Formula, Symmetry, System, Theory, Calculated band gap Eg [eV], observed
Ba3In2Zn, P4/mmm, on the lattice of Ba3Mg2Zn, HISS+SOC, 0.00, -
Pt2Ge, P-62m, on the lattice of Ni2Ge, PBEsol, 0.00, -
TiCu₂Al, No. 225, +3% uniaxial strain along [110], HISS, 0.00, -
Sc₂Sb, No. 129, -, HSE06, 0.00, -
SrSnHgO₂I₂, No. 8, -, HSE06, 2.81, -
MgTiRhGa, No. 216, -, GLLB-SC, 1.11, -
Ta₂WCO₂, No. 38, on the lattice of Ta2WCN2, SCAN, 0.00, -
15R-ZnS, R3m, "+3.6% uniaxial strain along [11-20], other dimensions held", GW (G₀W₀@r2SCAN), 3.37, "ZnS (sphalerite, F-43m): band gap = 3.8 eV (p-type)"
AuMgCuZn, No. 216, -, SCAN+rVV10, 0.00, -
Au₂AgIn₂Sn, No. 115, -, HSE12s, 0.00, -
Y₄Hf₃ZrP₄, No. 12, -, PBEsol, 0.00, -
Ba2AgSb, R3m, -, HSE06, 0.92, -